{"compound": "ScIrAu2", "space_group": "P4/mmm", "system": "point defect La_{Sc}, 1 in 8", "method": "r2SCAN meta-GGA", "ΔE_sub [eV]": 1.21}
{"compound": "hexagonal perovskite Ba5Nb4O15", "system": "point defect Al_{Nb} (3-fold site), 1 in 4", "method": "r2SCAN+rVV10", "total magnetic moment per cell [μ_B]": 2, "maximum local spin moment [μ_B]": 0.595}
{"compound": "Y2Rh3Si", "space_group": "P63/mmc", "system": "(10-10) face, 14.2 Å film", "method": "HSE06 hybrid DFT", "computed band gap Eg [eV]": 0.00}
{"compound": "ScCuSe2", "space_group": "P-3m1", "method": "TASK", "computed band gap Eg [eV]": 0.62}